DFT results

We ran DFT-r2SCAN on MgNb₄O₁₀ (space group #1) and found that its maximum longitudinal piezoelectric modulus e is 0.86 C m⁻², its effective d_33 along the optimum direction is 4.1 pC/N, its largest piezoelectric shear constant d is 10.8 pC/N, its hydrostatic piezoelectric strain coefficient (magnitude) is 3.3 pC/N, its highest longitudinal piezoelectric coefficient g is 20.9 mV m/N and its maximum k_t² is 1.1 %.
When Ca₃(BH₄)₃(BO₃) (calcium borohydride borate) (space group #36) is calculated with DFT-r2SCAN, the maximum longitudinal piezoelectric modulus e is 0.16 C m⁻², the effective d_33 along the optimum direction is 3.4 pC/N, the largest piezoelectric shear constant d is 7.4 pC/N, the hydrostatic piezoelectric strain coefficient (magnitude) is 1.1 pC/N, the highest longitudinal piezoelectric coefficient g is 47.1 mV m/N and the maximum k_t² is 0.5 %.
We ran r2SCAN+rVV10 and HSE06 on C₈H₈Br₂CoN₄ (space group #98) and found that its maximum longitudinal piezoelectric modulus e is 0.00 C m⁻², its effective d_33 along the optimum direction is 0.0 pC/N, its hydrostatic piezoelectric strain coefficient (magnitude) is 0.0 pC/N, its highest longitudinal piezoelectric coefficient g is 0.0 mV m/N, its maximum k_t² is 0.0 % and its max. thickness-shear k² is 0.1 %.
We ran r2SCAN+rVV10 and HSE06 on C₅H₄MnN₂O₅ (space group #4) and found that its maximum longitudinal piezoelectric modulus e is 0.17 C m⁻².
We ran DFT-r2SCAN on Bi2Cu2O2SeS (space group P4mm) and found that its maximum longitudinal piezoelectric modulus e is 0.96 C m⁻², its effective d_33 along the optimum direction is 9.5 pC/N, its largest piezoelectric shear constant d is 18.4 pC/N, its hydrostatic piezoelectric strain coefficient (magnitude) is 9.1 pC/N, its highest longitudinal piezoelectric coefficient g is 22.8 mV m/N and its maximum k_t² is 2.3 %.
We ran DFT-r2SCAN on MgCd7O8 (space group P3m1) and found that its maximum longitudinal piezoelectric modulus e is 1.59 C m⁻², its effective d_33 along the optimum direction is 54.1 pC/N, its largest piezoelectric shear constant d is 65.0 pC/N, its hydrostatic piezoelectric strain coefficient (magnitude) is 8.5 pC/N, its highest longitudinal piezoelectric coefficient g is 255 mV m/N and its maximum k_t² is 19.2 %.
We ran r2SCAN+U and HSE06 on CaMnTeO₆ (space group #149) and found that its maximum longitudinal piezoelectric modulus e is 0.26 C m⁻², its effective d_33 along the optimum direction is 1.8 pC/N, its largest piezoelectric shear constant d is 3.6 pC/N, its hydrostatic piezoelectric strain coefficient (magnitude) is 0.0 pC/N, its highest longitudinal piezoelectric coefficient g is 16.3 mV m/N and its maximum k_t² is 0.2 %.
We ran DFT-r2SCAN on In₄P₆N₁₂S (space group #8) and found that its maximum longitudinal piezoelectric modulus e is 1.67 C m⁻², its effective d_33 along the optimum direction is 14.7 pC/N, its largest piezoelectric shear constant d is 13.5 pC/N, its hydrostatic piezoelectric strain coefficient (magnitude) is 17.1 pC/N, its highest longitudinal piezoelectric coefficient g is 96.7 mV m/N and its maximum k_t² is 16.6 %.
We ran r2SCAN+rVV10 and r2SCAN on Zn4TeSe3 (space group R3m) and found that its maximum longitudinal piezoelectric modulus e is 0.05 C m⁻², its effective d_33 along the optimum direction is 0.3 pC/N, its largest piezoelectric shear constant d is 0.3 pC/N, its hydrostatic piezoelectric strain coefficient (magnitude) is 0.5 pC/N, its highest longitudinal piezoelectric coefficient g is 4.1 mV m/N and its maximum k_t² is 0.0 %.
When AgInTe2 (space group Pna21) is calculated with r2SCAN+rVV10 and r2SCAN, the maximum longitudinal piezoelectric modulus e is 0.11 C m⁻², the effective d_33 along the optimum direction is 3.1 pC/N, the largest piezoelectric shear constant d is 5.8 pC/N, the hydrostatic piezoelectric strain coefficient (magnitude) is 0.8 pC/N, the highest longitudinal piezoelectric coefficient g is 30.3 mV m/N and the maximum k_t² is 0.2 %.
When ordered Ta₁.₈Nb₀.₂O₅ (space group #82) is calculated with DFT-r2SCAN, the maximum longitudinal piezoelectric modulus e is 0.10 C m⁻², the effective d_33 along the optimum direction is 1.0 pC/N, the largest piezoelectric shear constant d is 2.0 pC/N, the hydrostatic piezoelectric strain coefficient (magnitude) is 0.0 pC/N, the highest longitudinal piezoelectric coefficient g is 3.2 mV m/N and the maximum k_t² is 0.0 %.
When ordered CdTe₀.₅Se₀.₂₅S₀.₂₅ (space group #121) is calculated with r2SCAN+rVV10 and r2SCAN, the maximum longitudinal piezoelectric modulus e is 0.18 C m⁻², the effective d_33 along the optimum direction is 4.5 pC/N, the largest piezoelectric shear constant d is 8.2 pC/N, the hydrostatic piezoelectric strain coefficient (magnitude) is 0.0 pC/N, the highest longitudinal piezoelectric coefficient g is 49.1 mV m/N and the maximum k_t² is 0.5 %.
When MgGaAlSe4 (space group I-4) is calculated with r2SCAN+rVV10 and r2SCAN, the maximum longitudinal piezoelectric modulus e is 0.19 C m⁻², the effective d_33 along the optimum direction is 3.3 pC/N, the largest piezoelectric shear constant d is 8.3 pC/N, the hydrostatic piezoelectric strain coefficient (magnitude) is 0.0 pC/N, the highest longitudinal piezoelectric coefficient g is 45.2 mV m/N and the maximum k_t² is 0.6 %.
We ran DFT-r2SCAN on Y₂P₄O₁₃ (space group #20) and found that its maximum longitudinal piezoelectric modulus e is 0.00 C m⁻², its effective d_33 along the optimum direction is 0.1 pC/N, its largest piezoelectric shear constant d is 0.2 pC/N, its hydrostatic piezoelectric strain coefficient (magnitude) is 0.0 pC/N, its highest longitudinal piezoelectric coefficient g is 0.9 mV m/N and its maximum k_t² is 0.0 %.
When BaCu₂GeS₄ (space group #152) is calculated with DFT-r2SCAN, the maximum longitudinal piezoelectric modulus e is 0.07 C m⁻², the effective d_33 along the optimum direction is 1.0 pC/N, the largest piezoelectric shear constant d is 2.2 pC/N, the hydrostatic piezoelectric strain coefficient (magnitude) is 0.0 pC/N, the highest longitudinal piezoelectric coefficient g is 11.4 mV m/N and the maximum k_t² is 0.1 %.
When Ru2AsP3 (space group Pm) is calculated with DFT-r2SCAN, the maximum longitudinal piezoelectric modulus e is 0.11 C m⁻², the effective d_33 along the optimum direction is 0.4 pC/N, the largest piezoelectric shear constant d is 0.8 pC/N, the hydrostatic piezoelectric strain coefficient (magnitude) is 0.4 pC/N, the highest longitudinal piezoelectric coefficient g is 1.4 mV m/N and the maximum k_t² is 0.0 %.
We ran r2SCAN+rVV10 and r2SCAN on ordered Mg₀.₅Zn₀.₅Te (space group #31) and found that its maximum longitudinal piezoelectric modulus e is 0.12 C m⁻², its effective d_33 along the optimum direction is 2.4 pC/N, its largest piezoelectric shear constant d is 4.1 pC/N, its hydrostatic piezoelectric strain coefficient (magnitude) is 0.1 pC/N, its highest longitudinal piezoelectric coefficient g is 30.6 mV m/N and its maximum k_t² is 0.2 %.
We ran DFT-r2SCAN on Ag₂CuAsO₄ (space group #1) and found that its maximum longitudinal piezoelectric modulus e is 0.78 C m⁻², its effective d_33 along the optimum direction is 12.2 pC/N, its largest piezoelectric shear constant d is 24.1 pC/N, its hydrostatic piezoelectric strain coefficient (magnitude) is 3.5 pC/N, its highest longitudinal piezoelectric coefficient g is 114 mV m/N and its maximum k_t² is 3.7 %.
We ran r2SCAN+rVV10 and r2SCAN on Ag2ScGaSe4 (space group I-4) and found that its maximum longitudinal piezoelectric modulus e is 0.17 C m⁻², its effective d_33 along the optimum direction is 7.0 pC/N, its largest piezoelectric shear constant d is 16.3 pC/N, its hydrostatic piezoelectric strain coefficient (magnitude) is 0.0 pC/N, its highest longitudinal piezoelectric coefficient g is 78.0 mV m/N and its maximum k_t² is 0.4 %.
We ran r2SCAN+U and HSE06 on SrCaCrNbO₆ (space group #7) and found that its maximum longitudinal piezoelectric modulus e is 0.42 C m⁻², its effective d_33 along the optimum direction is 2.1 pC/N, its largest piezoelectric shear constant d is 2.9 pC/N, its hydrostatic piezoelectric strain coefficient (magnitude) is 0.3 pC/N, its highest longitudinal piezoelectric coefficient g is 10.5 mV m/N and its maximum k_t² is 0.3 %.
When LuYO₂(O₂) (space group #8) is calculated with DFT-r2SCAN, the maximum longitudinal piezoelectric modulus e is 0.23 C m⁻², the effective d_33 along the optimum direction is 3.1 pC/N, the largest piezoelectric shear constant d is 4.3 pC/N, the hydrostatic piezoelectric strain coefficient (magnitude) is 0.3 pC/N, the highest longitudinal piezoelectric coefficient g is 30.9 mV m/N and the maximum k_t² is 0.3 %.
We ran DFT-r2SCAN on tetracalcium phosphate (TetCP) and found that its maximum longitudinal piezoelectric modulus e is 0.19 C m⁻², its effective d_33 along the optimum direction is 2.0 pC/N, its largest piezoelectric shear constant d is 4.9 pC/N, its hydrostatic piezoelectric strain coefficient (magnitude) is 0.3 pC/N, its highest longitudinal piezoelectric coefficient g is 21.3 mV m/N and its maximum k_t² is 0.2 %.
When BaGa₂GeS₆ (BGGS) (space group #1) is calculated with DFT-r2SCAN, the maximum longitudinal piezoelectric modulus e is 0.70 C m⁻², the effective d_33 along the optimum direction is 16.6 pC/N, the largest piezoelectric shear constant d is 31.7 pC/N, the hydrostatic piezoelectric strain coefficient (magnitude) is 5.9 pC/N, the highest longitudinal piezoelectric coefficient g is 140 mV m/N and the maximum k_t² is 5.3 %.
When BaSrCa2Sb2O (space group I4mm) is calculated with r2SCAN+rVV10 and r2SCAN, the maximum longitudinal piezoelectric modulus e is 0.94 C m⁻², the effective d_33 along the optimum direction is 15.3 pC/N, the largest piezoelectric shear constant d is 15.7 pC/N, the hydrostatic piezoelectric strain coefficient (magnitude) is 7.4 pC/N, the highest longitudinal piezoelectric coefficient g is 94.5 mV m/N and the maximum k_t² is 7.6 %.